Simulation summary

| Formula | Case | Method | Remark | Result |
|---|---|---|---|---|
| solid Mn(C17H23)2 (C17H23 has SMILES CC(C)(C)c1c[c-](C(C)(C)C)c2ccccc12) | molecular crystal, space group P21/c, 4 formula units per primitive cell | rev-vdW-DF2 | - | density 1.213 g cm⁻³; lattice constant along the unique axis 9.681 Å |
| H-free amorphous silicon oxycarbide (9% C) with one extra Ir atom | charge +3, Fermi level at mid-gap, mean over cells' lowest sites | DFT (r2SCAN) | not checked against measurements; the glass is a bond-switching model | formation energy in the Ir-rich limit (bulk Ir reference) 8.48 eV; E_sol (ref. free Ir atom) 1.37 eV |
| bare Rh(111) | C atom (in C3NiO3; bonded to O and Ni, and to Rh of the surface; one of 2 alike) of the adsorbed product of the step Ni(CO)4 → Ni(CO)3* + CO*, coverage 1.01 per nm² | r2SCAN ΔSCF on r2SCAN+rVV10 geometries | its lab check passed, but had no case like this; the product may have lower forms | C 1s core-level binding energy relative to E_F (calibrated against one experimental peak) 285.71 eV |
| interstitial H near the interface of GeO2 on Ge(110) | 2.4 Å into the Ge from interface 2, bonded to 2 Ge at charge +1, bonded to 1 Ge at charge -1 | hybrid DFT (HSE06) | one site in one model; one charge is only metastable; this method missed its lab check | E_t − E_v (+1/0), Ge 0.75 eV; depth of the (+1/0) transition level below the Ge conduction band edge -0.09 eV; thermodynamic charge-state transition energy (+1/0) measured from the valence band top of amorphous GeO₂ 4.16 eV; thermodynamic transition level (+1/0), energy below the conduction band minimum of amorphous GeO₂ 1.03 eV |